DFT results

tetragonal Hf4PtPd in P4/mmm, tetragonal, under uniaxial strain of -1.2% in the [001] direction by TM => volume 19 Å³ per atom
tetragonal B4AsSb3 in I-42m, tetragonal by PBEsol => volume 17 Å³ per atom
rhombohedral NbAgCo3Ni in R3m, rhombohedral, under biaxial strain of +1.5% in the (0001) plane, other dimensions fixed by PBEsol => net magnetic moment 0.4 μB per atom
rhombohedral BaCaPtAl in R3m, rhombohedral by r²SCAN => density of states within about 0.2 eV of the Fermi level 0.967 states/eV per atom, mean Fermi velocity 3.380 10⁵ m/s, Drude plasma energy (mean over directions) 3.491 eV, Drude plasma energy (in the basal plane) 3.898 eV, Drude plasma energy (along c) 2.483 eV, resistivity times mean free path, ρλ (mean over directions) 16.76 10⁻¹⁶ Ω m²
orthorhombic NbTiMo2 in Imm2, orthorhombic by BEEF-vdW => volume 17 Å³ per atom
rhombohedral Hg4SSeTe2 in R-3m, rhombohedral, external pressure of 1.5 GPa by rev-vdW-DF2 => density of states within about 0.2 eV of the Fermi level 0.579 states/eV per atom
tetragonal Ag2Cu3Zn in P4/mmm, tetragonal by PET-OMat-S (machine-learned potential) (remark: without LO-TO splitting) => highest zone-center phonon frequency 204 cm⁻¹
monoclinic YAlSi2O7 in C2, monoclinic by PBEsol (remark: without LO-TO splitting) => highest zone-center phonon frequency 971 cm⁻¹